DFT results

Ca2InO6V (P2_1/c), n-type conduction by HSE06 with spin–orbit coupling => Seebeck coefficient at 900 K (doping 1e+18 per cm³) -840 μV/K, Seebeck coefficient at 900 K (doping 1e+19 per cm³) -642 μV/K, Seebeck coefficient at 900 K (doping 1e+20 per cm³) -444 μV/K, Seebeck coefficient at 900 K (doping 1e+21 per cm³) -254 μV/K
Hf3O8Sr2 (C2/m), holes in the valence band by r2SCAN with spin–orbit coupling => Seebeck coefficient at 900 K (doping 1e+18 per cm³) 831 μV/K, Seebeck coefficient at 900 K (doping 1e+19 per cm³) 633 μV/K, Seebeck coefficient at 900 K (doping 1e+20 per cm³) 435 μV/K, Seebeck coefficient at 900 K (doping 1e+21 per cm³) 240 μV/K
AlCuMg14O16 (Pmmm), n-type conduction by r2SCAN with spin–orbit coupling => Seebeck coefficient at 900 K (doping 1e+18 per cm³) -511 μV/K, Seebeck coefficient at 900 K (doping 1e+19 per cm³) -316 μV/K, Seebeck coefficient at 900 K (doping 1e+20 per cm³) -139 μV/K
CsMo3Se3 (P63/m), electrons by r2SCAN with spin–orbit coupling (remark: The undoped crystal's own electrons and holes change the coefficient by 10 μV/K or more up to 10²⁰ per cm³ at 300 K, up to 10²⁰ at 600 K and up to 10²¹ at 900 K, and the second set's often at heavier doping and lower temperature too. Those values hang on the gap, and on giving electrons and holes the same relaxation time. r2SCAN usually makes a gap too narrow. HSE06 gives these bands a gap of 0.02 eV) => Seebeck coefficient at 900 K (doping 1e+18 per cm³) -7 μV/K, Seebeck coefficient at 900 K (doping 1e+19 per cm³) -7 μV/K, Seebeck coefficient at 900 K (doping 1e+20 per cm³) -6 μV/K, Seebeck coefficient at 900 K (doping 1e+21 per cm³) -15 μV/K
CsCl-type ITl, holes in the valence band by HSE06 with spin–orbit coupling => Seebeck coefficient at 900 K (doping 1e+18 per cm³) 793 μV/K, Seebeck coefficient at 900 K (doping 1e+19 per cm³) 598 μV/K, Seebeck coefficient at 900 K (doping 1e+20 per cm³) 402 μV/K, Seebeck coefficient at 900 K (doping 1e+21 per cm³) 211 μV/K
Be2CuGaTe4 (I-42m), n-type conduction by r2SCAN with spin–orbit coupling (remark: The undoped crystal's own electrons and holes change the coefficient by 10 μV/K or more up to 10¹⁸ per cm³ at 900 K, and the second set's often at heavier doping and lower temperature too. Those values hang on the gap, and on giving electrons and holes the same relaxation time. r2SCAN usually makes a gap too narrow. HSE06 gives these bands a gap of 1.37 eV) => Seebeck coefficient at 900 K (doping 1e+18 per cm³) -493 μV/K, Seebeck coefficient at 900 K (doping 1e+19 per cm³) -328 μV/K, Seebeck coefficient at 900 K (doping 1e+20 per cm³) -160 μV/K
ZrTi2Ni9 (R-3m), holes by HSE06 with spin–orbit coupling => Seebeck coefficient at 900 K (doping 1e+18 per cm³) 16 μV/K, Seebeck coefficient at 900 K (doping 1e+19 per cm³) 16 μV/K, Seebeck coefficient at 900 K (doping 1e+20 per cm³) 17 μV/K, Seebeck coefficient at 900 K (doping 1e+21 per cm³) 28 μV/K
beta-B2HfO5, holes in the valence band by HSE06 with spin–orbit coupling => Seebeck coefficient at 900 K (doping 1e+18 per cm³) 855 μV/K, Seebeck coefficient at 900 K (doping 1e+19 per cm³) 657 μV/K, Seebeck coefficient at 900 K (doping 1e+20 per cm³) 459 μV/K, Seebeck coefficient at 900 K (doping 1e+21 per cm³) 262 μV/K
Sc2Te3 (C2/m), n-type conduction by r2SCAN with spin–orbit coupling (remark: The undoped crystal's own electrons and holes change the coefficient by 10 μV/K or more up to 10²⁰ per cm³ at 300 K, up to 10²⁰ at 600 K and up to 10²⁰ at 900 K, and the second set's often at heavier doping and lower temperature too. Those values hang on the overlap, and on giving electrons and holes the same relaxation time. r2SCAN can close a real gap. HSE06 gives these bands a gap of 0.22 eV) => Seebeck coefficient at 900 K (doping 1e+18 per cm³) -15 μV/K, Seebeck coefficient at 900 K (doping 1e+19 per cm³) -23 μV/K, Seebeck coefficient at 900 K (doping 1e+20 per cm³) -92 μV/K, Seebeck coefficient at 900 K (doping 1e+21 per cm³) -89 μV/K
cubic Ca2Sn (Fm-3m), n-type conduction by r2SCAN with spin–orbit coupling (remark: The undoped crystal's own electrons and holes change the coefficient by 10 μV/K or more up to 10¹⁹ per cm³ at 900 K, and the second set's often at heavier doping and lower temperature too. Those values hang on the gap, and on giving electrons and holes the same relaxation time. r2SCAN usually makes a gap too narrow. HSE06 gives these bands a gap of 0.93 eV) => Seebeck coefficient at 900 K (doping 1e+18 per cm³) -395 μV/K, Seebeck coefficient at 900 K (doping 1e+19 per cm³) -411 μV/K, Seebeck coefficient at 900 K (doping 1e+20 per cm³) -250 μV/K, Seebeck coefficient at 900 K (doping 1e+21 per cm³) -97 μV/K
InTe (R3m), n-type conduction by HSE06 with spin–orbit coupling => Seebeck coefficient at 900 K (doping 1e+18 per cm³) -570 μV/K, Seebeck coefficient at 900 K (doping 1e+19 per cm³) -397 μV/K, Seebeck coefficient at 900 K (doping 1e+20 per cm³) -212 μV/K, Seebeck coefficient at 900 K (doping 1e+21 per cm³) -84 μV/K
O7PbZr3 (P2_1/m), holes in the valence band by HSE06 with spin–orbit coupling => Seebeck coefficient at 900 K (doping 1e+18 per cm³) 749 μV/K, Seebeck coefficient at 900 K (doping 1e+19 per cm³) 550 μV/K, Seebeck coefficient at 900 K (doping 1e+20 per cm³) 352 μV/K, Seebeck coefficient at 900 K (doping 1e+21 per cm³) 153 μV/K
InSiP3 (Pnma), electrons by r2SCAN with spin–orbit coupling (remark: The undoped crystal's own electrons and holes change the coefficient by 10 μV/K or more up to 10¹⁸ per cm³ at 300 K, up to 10¹⁹ at 600 K and up to 10²⁰ at 900 K, and the second set's often at heavier doping and lower temperature too. Those values hang on the gap, and on giving electrons and holes the same relaxation time. r2SCAN usually makes a gap too narrow. HSE06 gives these bands a gap of 0.50 eV) => Seebeck coefficient at 900 K (doping 1e+18 per cm³) -36 μV/K, Seebeck coefficient at 900 K (doping 1e+19 per cm³) -72 μV/K, Seebeck coefficient at 900 K (doping 1e+20 per cm³) -211 μV/K, Seebeck coefficient at 900 K (doping 1e+21 per cm³) -107 μV/K
brannerite-type O6V2Zn, n-type conduction by HSE06 with spin–orbit coupling => Seebeck coefficient at 900 K (doping 1e+18 per cm³) -882 μV/K, Seebeck coefficient at 900 K (doping 1e+19 per cm³) -684 μV/K, Seebeck coefficient at 900 K (doping 1e+20 per cm³) -486 μV/K, Seebeck coefficient at 900 K (doping 1e+21 per cm³) -288 μV/K
RbLaS2 (R-3m), holes by HSE06 with spin–orbit coupling => Seebeck coefficient at 900 K (doping 1e+18 per cm³) 837 μV/K, Seebeck coefficient at 900 K (doping 1e+19 per cm³) 639 μV/K, Seebeck coefficient at 900 K (doping 1e+20 per cm³) 442 μV/K, Seebeck coefficient at 900 K (doping 1e+21 per cm³) 254 μV/K
AsBa2BiZn (P2_1/m), holes in the valence band by r2SCAN with spin–orbit coupling (remark: The undoped crystal's own electrons and holes change the coefficient by 10 μV/K or more up to 10¹⁸ per cm³ at 600 K and up to 10¹⁹ at 900 K, and the second set's often at heavier doping and lower temperature too. Those values hang on the gap, and on giving electrons and holes the same relaxation time. r2SCAN usually makes a gap too narrow. HSE06 gives these bands a gap of 0.57 eV) => Seebeck coefficient at 900 K (doping 1e+18 per cm³) 100 μV/K, Seebeck coefficient at 900 K (doping 1e+19 per cm³) 186 μV/K, Seebeck coefficient at 900 K (doping 1e+20 per cm³) 139 μV/K
BaF6Ni (R-3m), n-type conduction by r2SCAN+U with spin–orbit coupling => Seebeck coefficient at 900 K (doping 1e+18 per cm³) -882 μV/K, Seebeck coefficient at 900 K (doping 1e+19 per cm³) -683 μV/K, Seebeck coefficient at 900 K (doping 1e+20 per cm³) -485 μV/K, Seebeck coefficient at 900 K (doping 1e+21 per cm³) -285 μV/K
BaKO4P (Pnma), n-type conduction by r2SCAN with spin–orbit coupling => Seebeck coefficient at 900 K (doping 1e+18 per cm³) -546 μV/K, Seebeck coefficient at 900 K (doping 1e+19 per cm³) -349 μV/K, Seebeck coefficient at 900 K (doping 1e+20 per cm³) -166 μV/K
huntite-type YGa3(BO3)4 (R32), electrons by r2SCAN with spin–orbit coupling => Seebeck coefficient at 900 K (doping 1e+18 per cm³) -668 μV/K, Seebeck coefficient at 900 K (doping 1e+19 per cm³) -471 μV/K, Seebeck coefficient at 900 K (doping 1e+20 per cm³) -282 μV/K, Seebeck coefficient at 900 K (doping 1e+21 per cm³) -116 μV/K
C6H18O8P2Zn (C2/c), n-type conduction by r2SCAN with spin–orbit coupling => Seebeck coefficient at 900 K (doping 1e+18 per cm³) -657 μV/K, Seebeck coefficient at 900 K (doping 1e+19 per cm³) -459 μV/K, Seebeck coefficient at 900 K (doping 1e+20 per cm³) -260 μV/K, Seebeck coefficient at 900 K (doping 1e+21 per cm³) -65 μV/K
Heusler Ru2SnTi (Fm-3m), n-type conduction by r2SCAN with spin–orbit coupling (remark: The undoped crystal's own electrons and holes change the coefficient by 10 μV/K or more up to 10¹⁹ per cm³ at 300 K, up to 10²⁰ at 600 K and up to 10²¹ at 900 K, and the second set's often at heavier doping and lower temperature too. Those values, of which some even have their sign reversed, hang on the gap, and on giving electrons and holes the same relaxation time. HSE06 gives these bands a gap of 0.66 eV) => Seebeck coefficient at 900 K (doping 1e+18 per cm³) 73 μV/K, Seebeck coefficient at 900 K (doping 1e+19 per cm³) 68 μV/K, Seebeck coefficient at 900 K (doping 1e+20 per cm³) 5 μV/K, Seebeck coefficient at 900 K (doping 1e+21 per cm³) -209 μV/K
AgIn2PSe2 (I-4m2), holes in the valence band by r2SCAN with spin–orbit coupling (remark: The undoped crystal's own electrons and holes change the coefficient by 10 μV/K or more up to 10¹⁹ per cm³ at 600 K and up to 10¹⁹ at 900 K, and the second set's often at heavier doping and lower temperature too. Those values, of which some even have their sign reversed, hang on the gap, and on giving electrons and holes the same relaxation time. r2SCAN usually makes a gap too narrow. HSE06 gives these bands a gap of 0.81 eV) => Seebeck coefficient at 900 K (doping 1e+18 per cm³) -127 μV/K, Seebeck coefficient at 900 K (doping 1e+19 per cm³) 145 μV/K, Seebeck coefficient at 900 K (doping 1e+20 per cm³) 327 μV/K, Seebeck coefficient at 900 K (doping 1e+21 per cm³) 162 μV/K
AgIn2AsTe2 (I-4m2), holes by HSE06 with spin–orbit coupling => Seebeck coefficient at 900 K (doping 1e+18 per cm³) -87 μV/K, Seebeck coefficient at 900 K (doping 1e+19 per cm³) 338 μV/K, Seebeck coefficient at 900 K (doping 1e+20 per cm³) 237 μV/K, Seebeck coefficient at 900 K (doping 1e+21 per cm³) 108 μV/K
PPtSc (Pnma), n-type conduction by HSE06 with spin–orbit coupling => Seebeck coefficient at 900 K (doping 1e+18 per cm³) -22 μV/K, Seebeck coefficient at 900 K (doping 1e+19 per cm³) -23 μV/K, Seebeck coefficient at 900 K (doping 1e+20 per cm³) -34 μV/K, Seebeck coefficient at 900 K (doping 1e+21 per cm³) -49 μV/K